When low-cristobalite AlPO4(110) (C2221) (thickness t = 5.1 Å) is calculated with LAK, the CBM depth below vacuum is 2.30 eV.
When a neutral In vacancy in InGa2Al3P6 (P3m1) (48-atom cell, from the pure elements) is calculated with SevenNet-l3i5 (machine-learned potential), the defect formation enthalpy ΔHf is 2.57 eV.
We ran HSE06 on triclinic KCl3(001) (P-1) (thickness t = 7.6 Å) and found that its computed smallest direct gap is 4.398 eV.
We ran rVV10 on bismuth on the tellurium site (site 3 of 6) in trigonal MgHg2Te3 (P3m1) (1-in-18 replacement) (remark: doubtful) and found that its net magnetic moment of the simulation cell (spin only) is 0.194 Bohr magnetons and its maximum local spin moment is 0.026 Bohr magnetons.
When the (010) surface of MgGa5 (C2/m) (8.0 Å film) is calculated with TASK, the WF is 3.99 eV.
We ran r2SCAN+SOC on carbon on the phosphorus site in rhombohedral Y8As4P3S (R-3m) (1-in-6 replacement) (remark: doubtful: it includes the strain energy of another functional's geometry) and found that its substitutional energy is 3.43 eV.
We ran r2SCAN on Pb substituting for Bi in a sheet of SiBiTe3 (1 in 6) and found that its WF is 5.42 eV.
We ran HSE06 on sulfur on the oxygen site in rhombohedral KNbO3 (1-in-21 replacement) and found that its computed largest spacing between adjacent energy levels near the Fermi level is 2.885 eV and its computed HOMO-LUMO gap is 2.885 eV.
When In2Ga3AlSb6 (P-4m2) is calculated with vdW-DF3-opt1, the computed HOMO-LUMO gap is 0.000 eV.
We ran r2SCAN on bismuth on the sulfur site in a sheet of GdSI (1-in-12 replacement) (remark: doubtful) and found that its CBM depth below vacuum is 5.28 eV.
When tetragonal Ta2PtCoCu2Al2 (P-4m2) is calculated with SG4, the volume is 14.0 Å³ per atom.
We ran r2SCAN on trigonal ordered BeHg0.5Zn0.5Te2(11-20) (P3m1) (thickness t = 8.3 Å) and found that its CBM depth below vacuum is 3.46 eV.
We ran PBEsol on a (001) film of CoCr2Te4 (thickness ≈ 12 Å, indices referred to the ordered cell) and found that its a is 3.942 Å, its length of lattice vector b is 13.03 Å, its mean NN distance is 2.583 Å and its thickness between the outermost atoms is 10.83 Å.
We ran r2SCAN on monoclinic HfNb2Mo8(110) (C2/m) (thickness t = 9.3 Å) and found that its mean NN distance is 2.590 Å, its vertical distance between the film's topmost and bottommost nuclei is 8.611 Å and its minimum distance between any two atoms is 2.460 Å.
We ran LDA on tetragonal RuIrO4 (I41md) (remark: doubtful: it includes the strain energy of another functional's geometry) and found that its heat of formation is -1.30 eV/atom.
We ran PBEsol on a neutral Y-on-Pd antisite in YPd4Zn8 (C2/m) (26-atom cell) and found that its electronic density of states near the Fermi level (within about 0.4 eV) is 0.432 states/eV per atom.
When a neutral missing tin atom in tetragonal Pd2AuSn (P4/mmm) (32 atoms per supercell) is calculated with PBEsol, the electronic density of states near the Fermi level (within about 0.4 eV) is 0.385 states/eV per atom.
We ran HSE06 on a neutral missing palladium atom in cubic Ba4Pd3 (I-43d) (Ba-rich limit, 28-atom supercell) (remark: doubtful: it includes the strain energy of another functional's geometry) and found that its defect formation enthalpy ΔHf is -0.13 eV.
We ran PBEsol+D3(BJ) on monoclinic CuAlSTe(010) (Cc) (thickness t = 7.9 Å) (remark: doubtful: it includes the strain energy of another functional's geometry) and found that its E_surf is 0.85 J m⁻².
We ran r2SCAN on orthorhombic Mg2RhNiSb2 (Ibam) and found that its volume is 18.9 Å³ per atom.
When monoclinic Ta2CrSe6 (C2/m) is calculated with rVV10, the a is 16.26 Å, the length of lattice vector b is 3.566 Å, the length of lattice vector c is 7.580 Å, the crystal density is 7.074 g/cm^3, the mean NN distance is 2.557 Å and the lattice parameter β (conventional cell) is 108.5 deg.
We ran PBEsol on a sheet of HfSSe and found that its E_vac − E_VBM is 5.70 eV.
We ran r2SCAN-L on tetragonal MoPt3Cu2(101) (P4/mmm) (thickness t = 10.7 Å) (remark: doubtful: it includes the strain energy of another functional's geometry) and found that its E_surf is 1.90 J m⁻².
We ran HISS on tetragonal BaCaZnN2 (I4mm) (remark: doubtful) and found that its CBM effective mass is 0.46 m₀.